Relaxed structures from a DFT study of an extra Br atom in amorphous W2N

They can include metastable forms, forms that only their symmetry keeps from distorting, and reference structures, such as a clean host or a free molecule. Many lattices were held, and may come from another functional. Learned potentials proposed many of the starting structures, and made any amorphous part.

A cell of the glass after its guest was taken out (36 N and 72 W atoms), relaxed in r2SCAN:
108
Lattice="11.2979 0.0015 0.185 0.0006 11.2636 0.0506 0.1836 0.0491 11.0177" pbc="T T T"
W 3.106 0.798 0.234
N 3.506 10.058 0.207
N 7.341 0.621 0.565
N 7.126 7.86 0.609
W 6.78 9.878 0.57
N 7.162 3.147 0.746
W 10.645 4.375 0.66
N 1.967 8.051 0.703
W 3.44 5.393 0.953
W 11.046 1.262 1.119
N 1.281 5.184 1.107
W 0.218 7.093 1.143
W 8.543 6.471 1.153
N 8.831 9.891 1.289
W 1.701 3.091 1.43
W 1.679 9.925 1.373
W 5.707 1.526 1.519
W 5.922 4.574 1.549
W 5.592 7.413 1.788
N 11.15 10.682 2.041
W 4.493 9.907 2.054
N 9.322 1.916 2.286
W 8.39 3.972 2.256
W 7.954 0.099 2.401
W 2.89 7.733 2.613
W 10.153 8.935 2.619
N 0.775 1.73 2.723
W 3.131 0.871 2.824
W 3.868 3.342 2.925
N 8.635 7.586 3.086
W 1.655 5.307 3.24
W 10.16 5.949 3.302
N 6.75 1.548 3.386
W 10.646 3.244 3.381
W 0.567 11.114 3.636
W 4.512 5.77 3.669
W 7.213 6.199 3.664
W 7.515 9.226 3.823
W 5.484 0.088 3.981
W 0.713 7.979 4.185
W 8.575 1.936 4.337
W 6.188 3.316 4.274
N 8.808 10.94 4.265
W 1.492 2.652 4.502
W 2.808 9.797 4.509
W 5.079 8.311 4.566
N 2.198 0.658 4.738
W 8.495 4.496 5.13
W 9.41 7.489 5.21
N 6.315 9.924 5.286
W 2.826 6.918 5.442
N 0.841 9.771 5.4
W 10.046 10.034 5.432
W 3.325 4.291 5.472
W 0.141 5.181 5.499
W 3.824 1.646 5.601
N 7.658 6.595 6.016
W 10.571 2.618 6.142
W 5.739 5.869 6.147
N 8.667 1.595 6.282
N 6.823 3.941 6.273
W 0.8 0.494 6.424
W 4.632 10.452 6.445
W 7.206 8.531 6.617
N 9.682 4.324 6.902
N 8.703 9.992 7.014
W 1.942 9.206 7.122
N 5.077 1.197 7.232
W 5.205 3.373 7.287
W 1.659 3.335 7.451
N 2.721 7.312 7.453
W 9.133 6.215 7.562
W 0.758 6.606 7.614
W 4.689 7.863 7.624
W 9.584 0.451 7.678
W 8.221 2.898 7.844
N 5.863 9.602 7.827
W 3.393 5.408 7.985
W 10.116 8.671 8
N 1.268 1.329 8.145
W 3.229 0.831 8.214
N 7.492 5.814 8.7
W 7.653 10.041 8.817
W 10.48 3.988 8.855
N 2.325 10.1 8.872
N 7.983 1.214 8.968
N 6.589 3.503 8.986
W 5.913 1.483 9.101
W 5.615 5.498 9.325
W 4.431 10.037 9.253
N 9.784 10.393 9.339
W 0.452 10.908 9.257
N 5.629 7.481 9.485
W 7.782 7.641 9.646
W 3.651 3.248 9.821
W 1.231 8.443 9.827
W 1.151 2.293 9.881
W 1.58 5.156 9.951
N 3.176 6.378 10.029
W 10.404 6.548 10
N 6.127 10.806 9.974
W 8.071 4.615 10.283
W 8.659 2.067 10.671
N 10.532 2.655 10.662
N 4.962 1.876 10.768
W 4.046 7.984 10.802
W 9.963 9.066 10.808
N 4.943 4.448 10.874

A cell of the glass with one added Br atom (1 Br, 36 N and 72 W atoms), relaxed in r2SCAN:
109
Lattice="11.2979 0.0015 0.185 0.0006 11.2636 0.0506 0.1836 0.0491 11.0177" pbc="T T T"
W 2.964 0.71 0.093
N 3.53 10.015 0.163
N 7.136 7.829 0.486
W 6.74 9.809 0.543
N 7.239 0.572 0.583
N 2.02 8.039 0.649
W 10.633 4.354 0.667
N 7.134 3.167 0.805
W 3.443 5.389 0.925
N 1.283 5.167 1.037
W 11.053 1.192 1.068
W 8.478 6.459 1.123
W 0.257 7.098 1.127
W 1.716 3.076 1.345
W 1.589 9.897 1.302
W 5.698 1.576 1.623
W 5.898 4.59 1.58
N 8.495 9.791 1.64
W 5.614 7.399 1.757
W 4.458 9.947 2.003
N 11.041 10.632 1.996
N 9.338 1.938 2.32
W 7.923 0.343 2.415
W 8.384 3.93 2.36
W 2.927 7.758 2.543
W 10.144 8.881 2.565
W 2.964 0.914 2.735
N 0.833 1.694 2.673
W 3.843 3.322 2.947
W 1.761 5.355 3.077
N 8.631 7.52 3.108
W 10.131 5.939 3.226
W 10.722 3.301 3.341
N 6.806 1.643 3.563
W 4.493 5.776 3.642
W 7.189 6.205 3.638
W 7.513 9.286 3.588
W 0.521 11.049 3.586
W 5.438 0.144 3.916
W 0.718 7.996 4.095
N 8.842 11.004 4.22
W 8.791 1.981 4.379
W 6.075 3.29 4.372
W 2.797 9.793 4.442
W 1.434 2.602 4.53
W 5.089 8.357 4.478
N 2.135 0.614 4.693
W 0.256 5.32 5.149
W 8.498 4.513 5.18
W 9.38 7.485 5.167
N 6.356 9.925 5.192
W 3.243 4.295 5.411
W 2.802 6.946 5.413
N 0.824 9.745 5.373
W 10.016 10.026 5.385
W 3.742 1.553 5.58
W 5.685 5.904 6.049
N 7.676 6.538 5.974
W 10.602 3.014 6.208
N 6.734 4.057 6.276
W 0.724 0.45 6.386
Br 7.549 1.211 6.44
W 4.624 10.395 6.396
W 7.175 8.497 6.471
N 8.708 9.883 7.001
W 1.957 9.188 7.052
W 5.062 3.378 7.201
N 10.904 4.904 7.215
N 4.898 1.195 7.274
N 2.695 7.285 7.442
W 1.881 3.235 7.497
W 9.202 6.034 7.466
W 0.732 6.539 7.633
W 4.706 7.809 7.603
W 9.68 0.361 7.654
N 5.873 9.543 7.772
N 9.773 2.395 7.934
W 7.998 3.406 7.916
W 3.395 5.375 7.963
W 10.179 8.655 7.993
N 1.078 1.286 8.123
W 3.058 0.725 8.179
N 7.553 5.452 8.629
W 7.672 9.881 8.766
N 2.311 10.037 8.849
N 6.19 3.395 8.93
W 10.503 3.993 8.979
W 5.723 1.406 9.166
N 7.816 1.567 9.188
W 4.445 9.992 9.206
W 5.566 5.403 9.348
N 9.741 10.379 9.296
N 5.692 7.388 9.394
W 0.472 10.849 9.381
W 7.806 7.549 9.523
W 3.645 3.184 9.832
W 1.249 8.403 9.788
W 1.142 2.29 9.851
W 1.582 5.145 9.948
N 6.185 10.774 9.904
N 3.246 6.33 9.981
W 10.37 6.617 10.033
W 8.106 4.632 10.439
N 10.502 2.583 10.67
W 4.099 7.953 10.742
N 4.892 1.731 10.849
W 8.599 2.039 10.815
W 9.898 9.028 10.817
N 4.921 4.36 10.909

A cell of the glass after its guest was taken out (36 N and 72 W atoms), relaxed in r2SCAN:
108
Lattice="11.2979 0.0015 0.185 0.0006 11.2636 0.0506 0.1836 0.0491 11.0177" pbc="T T T"
W 3.024 0.752 0.113
N 3.498 10.034 0.166
N 7.16 7.925 0.534
N 7.319 0.646 0.623
N 7.186 3.156 0.6
W 6.739 9.898 0.562
W 10.584 4.409 0.742
N 1.994 8.02 0.67
W 3.461 5.359 0.919
W 11.018 1.215 1.102
N 1.293 5.16 1.054
W 8.424 6.449 1.13
W 0.235 7.083 1.152
W 1.544 9.891 1.293
W 1.698 3.059 1.362
W 5.733 1.779 1.47
W 5.956 4.617 1.459
W 5.593 7.403 1.744
N 8.382 9.926 1.8
W 4.482 9.963 1.974
N 10.99 10.628 1.984
W 8.273 3.757 2.322
N 9.353 1.879 2.426
W 7.893 0.552 2.516
W 2.926 7.743 2.536
W 10.098 8.876 2.566
W 2.922 0.866 2.75
N 0.811 1.676 2.689
W 3.924 3.24 2.95
W 1.762 5.323 3.094
N 8.579 7.517 3.073
W 10.06 5.856 3.187
W 10.602 3.203 3.415
W 4.503 5.734 3.609
W 7.162 6.162 3.619
W 7.422 9.292 3.593
W 0.493 11.026 3.578
W 5.426 0.273 3.92
W 0.687 7.961 4.059
W 6.225 3.257 4.255
N 8.734 10.855 4.259
N 7.034 1.43 4.364
W 2.784 9.792 4.391
W 1.455 2.681 4.496
W 5.063 8.338 4.495
N 2.068 0.662 4.732
W 8.965 1.446 4.958
W 9.353 7.416 5.107
W 8.572 4.473 5.179
W 0.226 5.425 5.156
N 6.291 9.925 5.169
N 0.823 9.714 5.319
W 3.318 4.284 5.422
W 2.78 6.917 5.429
W 10.039 9.942 5.457
W 3.744 1.569 5.572
N 7.656 6.528 5.938
W 5.7 5.837 6.057
N 6.783 3.928 6.2
W 10.673 3.1 6.289
W 0.705 0.44 6.361
W 4.609 10.397 6.384
W 7.187 8.539 6.489
W 1.989 9.272 7.023
N 8.658 9.975 6.978
N 4.943 1.151 7.223
W 5.137 3.331 7.25
N 10.864 4.997 7.245
W 9.382 0.702 7.309
W 1.943 3.173 7.46
W 9.124 6.067 7.502
N 2.671 7.29 7.463
W 4.684 7.858 7.566
W 8.068 3.061 7.665
W 0.724 6.557 7.691
N 5.883 9.593 7.762
N 9.999 2.425 8.039
W 3.39 5.366 7.953
W 10.116 8.612 7.976
W 3.032 0.661 8.148
N 1.012 1.187 8.153
N 7.464 5.813 8.636
W 7.757 10.026 8.813
N 7.908 1.276 8.877
N 6.505 3.529 8.934
N 2.301 10.008 8.877
W 5.852 1.466 9.019
W 10.528 4.044 9.017
W 4.475 10.019 9.213
W 5.568 5.478 9.316
N 9.791 10.39 9.256
N 5.624 7.481 9.409
W 0.426 10.754 9.469
W 7.736 7.631 9.574
W 3.637 3.194 9.807
W 1.264 8.37 9.796
W 1.144 2.252 9.854
N 6.18 10.82 9.92
W 1.602 5.11 9.957
N 3.249 6.324 9.993
W 10.351 6.667 10.093
W 8.086 4.637 10.219
W 8.619 2.029 10.561
N 4.935 1.746 10.725
N 10.491 2.618 10.716
N 4.934 4.366 10.839
W 4.057 7.976 10.754
W 9.804 9.053 10.849

A cell of the glass after its guest was taken out (36 N and 72 W atoms), relaxed in r2SCAN:
108
Lattice="11.2979 0.0015 0.185 0.0006 11.2636 0.0506 0.1836 0.0491 11.0177" pbc="T T T"
W 3.142 0.798 0.198
N 3.503 10.055 0.174
N 7.153 7.87 0.541
W 6.766 9.86 0.588
N 7.197 0.613 0.655
W 10.61 4.339 0.713
N 2.008 7.994 0.659
N 7.182 3.151 0.785
W 3.416 5.357 0.921
N 1.256 5.139 1.083
W 8.547 6.488 1.114
W 0.268 7.046 1.134
W 10.8 1.135 1.294
W 1.736 9.851 1.349
W 1.618 3.064 1.454
W 5.888 4.575 1.52
W 5.607 1.633 1.572
W 5.591 7.39 1.732
N 8.581 9.797 1.656
N 11.194 10.545 1.931
W 4.538 9.936 2.017
W 8.359 0.444 2.215
W 8.323 4.057 2.352
N 9.339 2.158 2.549
W 2.944 7.734 2.589
W 10.188 8.854 2.625
N 0.722 1.677 2.707
W 3.051 0.876 2.794
W 3.807 3.319 2.94
W 1.739 5.373 3.14
N 8.633 7.535 3.073
N 6.79 1.531 3.29
W 10.149 5.986 3.273
W 10.611 3.385 3.543
W 4.483 5.744 3.648
W 7.146 6.277 3.59
W 7.556 9.307 3.587
W 0.544 11.046 3.601
W 5.488 0.128 3.94
W 0.743 7.998 4.171
N 8.715 11.02 4.234
W 6.127 3.254 4.301
W 8.448 1.927 4.469
W 5.126 8.322 4.498
W 2.817 9.819 4.484
W 1.415 2.619 4.567
N 2.14 0.655 4.725
W 8.446 4.696 5.246
W 9.409 7.449 5.243
N 6.375 9.914 5.184
W 0.25 5.297 5.271
W 2.848 6.937 5.448
N 0.818 9.788 5.394
W 10.001 10.018 5.37
W 3.812 1.615 5.535
W 3.27 4.274 5.474
W 5.753 5.847 6.077
N 6.798 3.954 6.244
N 7.754 6.55 6.184
W 10.419 2.885 6.3
W 0.733 0.552 6.397
N 8.701 1.582 6.358
W 4.669 10.453 6.393
W 7.209 8.537 6.512
N 8.698 9.971 6.982
W 1.959 9.226 7.058
N 5.046 1.182 7.194
W 5.156 3.358 7.256
N 11.094 4.619 7.346
W 1.563 3.358 7.525
N 2.703 7.313 7.483
W 0.737 6.643 7.587
W 4.696 7.872 7.554
W 9.621 0.39 7.651
W 8.086 3.013 7.733
W 9.167 5.88 7.652
N 5.877 9.583 7.777
W 3.397 5.39 7.967
W 10.118 8.657 8.036
N 1.274 1.361 8.118
W 3.209 0.793 8.176
N 7.474 5.822 8.711
W 7.661 9.988 8.786
N 2.338 10.07 8.837
N 7.968 1.281 8.909
N 6.54 3.553 8.988
W 5.898 1.491 9.059
W 10.403 3.843 9.107
W 4.462 10.043 9.234
W 0.441 10.896 9.161
W 5.561 5.484 9.35
N 5.626 7.478 9.425
N 9.754 10.393 9.359
W 7.777 7.629 9.619
W 3.606 3.229 9.769
W 1.215 8.457 9.819
N 6.171 10.805 9.944
W 1.123 2.14 10
W 1.562 5.097 9.976
N 3.211 6.318 9.993
W 10.395 6.537 10.012
W 8.067 4.601 10.304
W 8.561 2.025 10.653
N 4.972 1.855 10.751
N 10.456 2.531 10.803
W 4.054 7.967 10.753
W 10.027 9.012 10.835
N 4.904 4.374 10.854

A cell of the glass after its guest was taken out (36 N and 72 W atoms), relaxed in r2SCAN:
108
Lattice="11.2979 0.0015 0.185 0.0006 11.2636 0.0506 0.1836 0.0491 11.0177" pbc="T T T"
W 3.029 0.782 0.119
N 3.488 10.05 0.169
N 7.254 0.571 0.536
W 6.731 9.832 0.549
N 7.143 7.855 0.57
N 7.235 3.13 0.667
W 10.65 4.374 0.686
N 1.989 8.044 0.68
W 3.471 5.362 0.933
W 10.985 1.209 1.098
N 1.309 5.174 1.067
W 8.524 6.466 1.097
W 0.252 7.064 1.134
W 1.563 9.912 1.303
W 1.7 3.084 1.394
W 5.927 4.519 1.526
W 5.78 1.661 1.553
N 8.456 9.865 1.705
W 5.593 7.36 1.767
W 4.452 9.955 1.993
N 11.001 10.643 2.014
W 8.122 0.564 2.323
W 8.358 3.899 2.316
N 9.424 1.952 2.622
W 2.927 7.744 2.551
W 10.13 8.862 2.566
N 0.824 1.684 2.678
W 2.973 0.887 2.75
W 3.91 3.293 2.954
N 8.611 7.519 3.057
W 1.747 5.339 3.156
W 10.131 5.895 3.243
W 10.662 3.278 3.442
W 7.222 6.139 3.626
W 7.474 9.307 3.558
W 0.526 11.048 3.585
W 4.544 5.735 3.663
N 6.974 1.53 3.775
W 5.434 0.24 3.903
W 0.717 7.975 4.09
N 8.68 10.921 4.214
W 6.235 3.245 4.426
W 2.813 9.802 4.436
W 1.504 2.672 4.504
W 5.107 8.343 4.48
N 2.116 0.664 4.733
W 8.801 1.525 4.903
W 9.41 7.445 5.149
N 6.339 9.973 5.145
W 8.638 4.472 5.206
W 0.306 5.357 5.303
N 0.824 9.726 5.293
W 2.846 6.96 5.417
W 10.015 9.996 5.375
W 3.323 4.321 5.459
W 3.774 1.591 5.581
N 7.657 6.578 5.901
W 5.728 5.875 6.125
W 10.642 2.929 6.24
N 6.792 4.045 6.265
W 0.777 0.417 6.378
W 7.157 8.532 6.444
W 4.662 10.432 6.368
W 1.963 9.255 7.047
N 8.636 9.942 6.966
N 9.392 4.373 7.156
W 9.436 0.579 7.329
N 4.931 1.161 7.255
W 5.151 3.343 7.269
W 1.833 3.27 7.444
N 2.734 7.33 7.44
W 8.034 2.886 7.596
W 9.142 6.338 7.591
W 0.759 6.64 7.564
W 4.707 7.869 7.577
N 5.899 9.606 7.767
W 3.38 5.405 7.983
W 10.178 8.737 7.972
N 10.022 2.256 8.068
W 3.068 0.738 8.209
N 1.064 1.219 8.151
N 7.519 5.771 8.695
W 7.717 10.019 8.817
N 7.852 1.21 8.885
N 6.526 3.455 8.911
W 10.509 3.985 8.908
N 2.308 10.04 8.86
W 5.798 1.445 9.093
W 4.442 10.012 9.201
N 9.787 10.459 9.233
W 5.631 5.462 9.304
N 5.628 7.458 9.44
W 0.457 10.762 9.482
W 7.74 7.654 9.605
W 3.628 3.226 9.8
W 1.303 8.348 9.787
W 1.1 2.267 9.864
W 1.567 5.128 9.941
N 6.127 10.781 9.936
N 3.175 6.369 10.008
W 10.404 6.668 10.03
W 8.101 4.604 10.282
W 8.595 1.964 10.591
N 10.459 2.646 10.666
N 4.946 1.77 10.81
N 4.961 4.389 10.839
W 4.055 7.981 10.766
W 9.851 9.118 10.83

A cell of the glass with one added Br atom (1 Br, 36 N and 72 W atoms), relaxed in r2SCAN:
109
Lattice="11.3429 0.0958 0.1849 0.0939 11.2047 -0.1757 0.1806 -0.1729 11.2109" pbc="T T T"
N 9.038 7.516 0.039
W 5.333 9.238 0.183
W 10.542 6.141 0.286
W 11.338 0.26 0.408
W 7.598 6.104 0.437
W 0.877 8.744 0.525
W 1.772 2.017 0.618
W 10.328 3.057 0.585
W 2.107 6.318 0.651
W 3.553 4 0.817
W 4.975 6.497 0.83
W 4.611 1.217 0.904
N 10.509 9.637 1.092
W 7.403 2.626 1.323
N 7.295 9.358 1.28
Br 9.176 0.734 1.531
N 4.161 10.425 1.585
N 6.439 0.845 1.803
W 0.948 4.321 1.896
W 8.924 8.265 1.888
W 3.377 8.44 2.005
N 1.575 7.745 2.128
N 9.158 3.253 2.237
W 9.206 5.237 2.314
W 2.22 11.017 2.276
W 6.074 4.578 2.723
W 6.51 8.186 2.833
N 5.17 6.447 2.893
W 11.275 6.904 2.877
W 10.659 10.42 2.931
W 7.562 10.629 2.878
W 0.261 2.072 2.994
W 3.179 2.572 3.011
W 3.32 5.434 3.076
N 10.142 8.435 3.53
W 5.748 1.695 3.553
N 1.227 5.601 3.64
N 0.936 10.017 3.656
W 4.679 10.118 3.686
N 7.763 5.263 3.793
N 1.856 1.282 3.925
W 8.233 3.199 4.099
N 9.122 10.911 4.184
W 8.904 6.934 4.409
N 6.251 0.01 4.488
N 6.233 3.414 4.456
N 2.776 3.989 4.484
N 10.386 2.909 4.638
W 4.247 7.37 4.643
W 10.908 4.86 4.663
N 5.749 8.729 4.746
W 2.274 9.433 4.8
W 3.2 0.564 5.322
W 1.127 2.821 5.345
N 2.391 7.56 5.333
W 4.479 3.634 5.435
W 9.891 1.162 5.506
W 9.092 9.337 5.461
W 6.771 5.168 5.553
N 8.138 2.092 5.749
W 2.192 5.588 5.696
N 10.042 7.556 5.936
W 6.719 7.689 6.183
N 0.31 1.289 6.315
N 3.04 2.396 6.303
W 5.821 10.529 6.261
N 9.948 5.111 6.437
N 7.84 10.474 6.464
N 10.531 10.286 6.687
W 8.664 3.633 6.95
W 1.158 10.783 6.871
W 4.593 5.937 6.995
W 4.737 1.596 7.213
N 1.014 6.619 7.241
W 11.133 8.394 7.3
W 0.183 4.671 7.381
W 8.847 6.653 7.407
W 2.663 7.979 7.365
W 7.713 1.099 7.487
W 2.913 3.674 7.849
W 3.49 10.556 7.902
W 10.573 2.147 8.033
W 6.142 3.672 8.143
N 7.813 5.016 8.207
W 7.8 9.43 8.178
N 0.999 3.05 8.41
W 5.267 8.816 8.456
N 4.32 7.02 8.7
W 10.129 10.812 8.746
W 6.542 6.376 9.003
W 1.385 1.186 9.324
W 1.108 6.78 9.329
W 1.218 9.535 9.271
W 5.87 0.538 9.377
W 9.836 8.009 9.49
W 4.002 5.198 9.694
N 6.465 9.825 9.729
W 3.875 2.246 9.829
W 8.796 4.471 9.827
W 8.316 1.9 9.866
N 8.93 9.764 9.98
N 10.368 1.377 10.109
W 1.388 4.103 10.183
W 3.373 7.943 10.269
N 10.711 4.265 10.37
N 6.481 7.292 10.802
W 3.164 10.649 10.792
W 6.103 3.732 10.883
W 7.536 10.882 11.142

A cell of the glass after its guest was taken out (36 N and 72 W atoms), relaxed in r2SCAN:
108
Lattice="11.3429 0.0958 0.1849 0.0939 11.2047 -0.1757 0.1806 -0.1729 11.2109" pbc="T T T"
N 9.06 7.52 0.1
W 5.346 9.331 0.174
W 7.588 6.102 0.441
W 10.533 6.153 0.354
W 11.053 0.278 0.548
W 10.315 3.036 0.531
W 0.848 8.799 0.523
W 1.757 2.006 0.632
W 2.126 6.343 0.696
W 3.544 3.972 0.779
W 4.966 6.475 0.771
N 10.447 9.624 1.087
W 4.762 1.202 1.266
N 7.206 9.405 1.339
W 7.604 2.012 1.477
N 4.018 10.488 1.521
N 8.917 0.403 1.557
W 0.947 4.347 1.93
W 8.853 8.289 1.913
W 3.346 8.49 1.982
N 1.549 7.79 2.171
N 9.32 2.863 2.32
W 5.861 4.16 2.311
W 9.064 4.974 2.265
W 2.107 11.109 2.266
W 11.235 6.919 2.789
W 6.398 8.084 2.831
W 10.474 10.56 2.824
W 7.592 10.83 2.758
W 3.057 2.634 3.035
W 11.332 2.229 3.065
W 3.348 5.435 3.103
N 5.322 6.249 3.075
N 10.13 8.486 3.472
N 0.759 10.15 3.595
W 4.67 10.232 3.616
N 1.139 5.618 3.657
W 5.66 1.692 3.751
N 1.733 1.344 3.917
W 8.204 2.97 4.082
N 8.584 4.991 4.248
N 9.064 10.896 4.225
N 6.243 3.561 4.335
W 8.878 7.031 4.344
N 6.37 11.186 4.282
N 2.759 4.052 4.532
W 6.531 5.608 4.574
W 4.128 7.476 4.581
W 10.777 4.941 4.694
N 5.653 8.813 4.733
W 2.116 9.524 4.717
N 10.404 2.933 4.784
W 3.144 0.608 5.296
W 1.074 2.859 5.277
N 2.284 7.648 5.284
W 4.505 3.707 5.409
W 9.786 1.163 5.517
W 9.044 9.342 5.535
W 2.067 5.659 5.652
N 8.022 2.079 5.849
N 10.035 7.568 5.935
W 6.648 7.692 6.066
W 5.761 10.531 6.244
N 0.248 1.327 6.321
N 3.044 2.439 6.291
N 9.906 5.102 6.543
N 7.751 10.468 6.487
N 10.474 10.316 6.746
W 4.698 5.95 6.923
W 1.101 10.811 6.871
W 8.658 3.543 7.068
W 4.74 1.644 7.2
N 1.073 6.665 7.276
W 2.697 8.061 7.28
W 11.159 8.415 7.32
W 0.201 4.704 7.417
W 8.825 6.705 7.394
W 7.657 1.058 7.582
W 2.944 3.682 7.853
W 10.551 2.179 8.05
W 3.465 10.701 7.959
N 7.74 5.06 8.146
W 7.761 9.372 8.165
N 0.996 3.093 8.419
W 6.234 3.55 8.36
W 5.21 8.865 8.484
N 4.227 7.041 8.611
W 10.065 10.825 8.809
W 6.476 6.365 9.042
W 1.132 6.776 9.336
W 1.221 9.574 9.306
W 1.289 1.184 9.441
W 5.874 0.529 9.511
W 9.841 7.868 9.467
W 4.026 5.212 9.708
N 6.484 9.803 9.73
W 3.876 2.228 9.841
W 8.803 4.551 9.803
N 8.974 9.581 9.931
W 8.34 1.922 9.959
N 10.412 1.401 10.119
W 1.391 4.144 10.188
W 3.364 7.945 10.256
N 10.712 4.3 10.372
N 6.466 7.348 10.828
W 3.126 10.711 10.78
W 6.221 3.616 10.913
W 7.797 10.776 11.081

A cell of the glass after its guest was taken out (36 N and 72 W atoms), relaxed in r2SCAN:
108
Lattice="11.3429 0.0958 0.1849 0.0939 11.2047 -0.1757 0.1806 -0.1729 11.2109" pbc="T T T"
N 9.1 7.506 0.157
W 5.389 9.25 0.206
W 10.586 6.119 0.317
W 7.653 6.064 0.424
W 11.065 0.287 0.542
W 10.364 3.042 0.508
W 0.853 8.827 0.542
W 1.82 2.001 0.621
W 2.142 6.352 0.705
W 3.627 3.984 0.833
W 4.997 6.481 0.838
N 10.446 9.619 1.119
W 4.796 1.139 1.292
W 7.651 2.044 1.426
N 7.255 9.402 1.365
N 4.032 10.46 1.523
N 8.903 0.407 1.569
W 1.005 4.336 1.903
W 8.866 8.271 1.949
W 3.338 8.508 2.01
N 1.541 7.788 2.141
N 9.365 2.884 2.308
W 6.231 4.215 2.277
W 9.271 5.015 2.293
W 2.126 11.105 2.285
W 10.493 10.615 2.822
W 7.602 10.841 2.792
W 11.252 6.909 2.898
W 6.408 8.207 2.911
W 11.357 2.224 3.026
W 3.077 2.595 3.045
N 5.244 6.471 3.034
W 3.404 5.46 3.15
N 1.287 5.628 3.602
N 10.07 8.427 3.551
N 0.751 10.122 3.578
W 4.688 10.317 3.616
W 5.665 1.695 3.703
N 7.868 5.139 3.713
N 1.722 1.342 3.921
W 8.184 3.108 4.055
N 9.102 10.952 4.237
N 6.198 3.525 4.32
W 8.858 6.879 4.399
N 6.285 0.035 4.505
N 2.806 4.036 4.537
W 6.146 5.622 4.602
W 4.086 7.577 4.638
N 10.409 2.94 4.725
W 10.948 4.899 4.667
N 5.624 8.883 4.789
W 2.093 9.537 4.753
W 3.125 0.585 5.324
W 1.112 2.832 5.316
N 2.226 7.647 5.328
W 9.021 9.301 5.428
W 9.834 1.209 5.505
W 4.495 3.654 5.461
W 2.086 5.645 5.68
N 8.058 2.085 5.791
N 9.996 7.562 5.929
W 6.647 7.707 6.093
N 0.253 1.306 6.33
N 2.991 2.419 6.34
W 5.787 10.559 6.27
N 9.832 5.117 6.352
N 7.816 10.449 6.495
N 10.428 10.264 6.783
W 1.049 10.791 6.902
W 8.657 3.561 7
W 4.59 5.951 6.984
W 4.674 1.623 7.258
N 1.01 6.65 7.29
W 2.649 8.027 7.323
W 8.787 6.653 7.361
W 11.078 8.38 7.352
W 7.602 1.081 7.537
W 11.446 4.801 7.553
W 2.893 3.705 7.869
W 3.468 10.61 7.923
W 10.525 2.193 8.041
N 7.697 5.02 8.088
W 7.747 9.353 8.153
N 0.973 3.098 8.389
W 6.218 3.535 8.357
W 5.219 8.848 8.503
N 4.258 7.035 8.677
W 10.042 10.818 8.862
W 6.514 6.362 9.037
W 1.196 9.578 9.313
W 1.309 1.187 9.439
W 1.126 6.82 9.367
W 5.903 0.517 9.54
W 9.766 7.793 9.47
W 8.869 4.579 9.726
W 4.05 5.196 9.747
N 6.488 9.792 9.745
W 8.364 1.92 9.932
W 3.895 2.232 9.852
N 8.955 9.529 9.931
N 10.449 1.422 10.095
W 1.435 4.132 10.176
N 10.762 4.3 10.329
W 3.384 7.935 10.297
N 6.548 7.308 10.848
W 3.133 10.676 10.78
W 6.24 3.577 10.881
W 7.842 10.75 11.092

A cell of the glass with one added Br atom (1 Br, 36 N and 72 W atoms), relaxed in r2SCAN:
109
Lattice="11.3429 0.0958 0.1849 0.0939 11.2047 -0.1757 0.1806 -0.1729 11.2109" pbc="T T T"
W 5.247 9.275 0.068
W 10.553 6.026 0.281
W 10.354 3.026 0.43
W 7.563 5.893 0.469
W 10.957 0.299 0.649
W 1.734 2.002 0.648
W 2.027 6.371 0.646
W 0.657 8.797 0.564
W 4.905 6.38 0.732
W 3.483 4.005 0.767
W 4.669 1.294 1.093
W 7.764 2.456 1.209
N 10.242 9.604 1.189
N 8.891 0.609 1.262
N 6.539 0.822 1.624
N 4.143 10.428 1.56
W 0.931 4.379 1.872
W 9.125 7.825 1.899
W 3.342 8.423 2.019
N 1.512 7.84 2.14
Br 6.911 9.06 2.16
N 9.459 2.963 2.266
W 2.124 11.074 2.279
W 5.837 4.034 2.383
W 9.127 4.958 2.431
N 4.768 6.989 2.744
W 11.26 6.923 2.825
W 10.585 10.513 2.921
W 11.373 2.181 3.026
W 3.114 2.605 3.037
W 3.328 5.459 3.009
W 6.755 6.48 3.042
W 7.888 0.494 3.12
N 1.26 5.6 3.622
N 9.993 8.468 3.683
N 0.817 10.106 3.672
W 4.647 10.104 3.706
N 1.735 1.322 3.898
W 5.492 1.678 4.033
W 8.218 2.875 3.991
N 7.979 5.285 4.111
N 6.375 11.133 4.1
N 9.127 10.783 4.321
N 6.294 3.542 4.378
N 2.796 4.064 4.463
W 10.986 4.843 4.617
W 9.155 6.822 4.609
N 10.367 2.899 4.696
W 4.173 7.477 4.659
W 2.178 9.453 4.753
N 5.654 8.817 4.874
W 3.153 0.575 5.208
W 1.154 2.814 5.298
N 2.288 7.58 5.325
W 4.525 3.781 5.378
W 9.908 1.137 5.496
W 9.233 9.282 5.622
W 2.164 5.612 5.679
N 8.12 2.042 5.822
W 6.929 5.075 5.834
N 10.223 7.554 6.106
W 6.686 7.676 6.096
N 3.071 2.457 6.217
W 5.766 10.507 6.235
N 0.33 1.27 6.276
N 9.906 5.108 6.324
N 7.76 10.293 6.451
N 10.477 10.323 6.816
W 1.142 10.776 6.895
W 8.826 3.495 7.036
W 4.622 5.981 7.037
W 4.733 1.604 7.094
W 0.183 4.619 7.348
W 2.611 8.115 7.286
W 7.618 0.985 7.425
N 1.094 6.576 7.351
W 11.288 8.445 7.435
W 8.936 6.718 7.483
W 2.956 3.665 7.808
N 7.695 5.065 7.902
W 10.645 2.1 8.018
W 3.437 10.744 7.975
W 6.119 3.609 8.148
W 7.722 9.287 8.187
N 1.06 3.012 8.369
W 5.15 8.782 8.445
N 3.883 7.089 8.57
W 10.033 10.792 8.809
W 6.545 6.333 9.119
W 5.822 0.533 9.354
W 1.075 6.763 9.388
W 1.205 9.578 9.386
W 1.238 1.121 9.491
W 8.837 4.536 9.595
W 3.985 5.228 9.637
W 9.856 7.951 9.568
W 8.254 1.945 9.728
N 6.403 9.808 9.685
W 3.857 2.214 9.837
N 8.889 9.624 10.005
N 10.371 1.39 10.072
W 1.404 4.071 10.112
N 10.708 4.266 10.186
W 3.305 7.967 10.295
W 6.101 3.624 10.733
N 6.516 7.263 10.921
W 3.106 10.718 10.857
W 7.732 10.959 11.005
N 9.151 7.16 11.219
